First-principles data

Crystal, Symmetry, Theory, Volume [Å³/atom]
VPtSSe3, Pm, PBE+D3(BJ), 19.1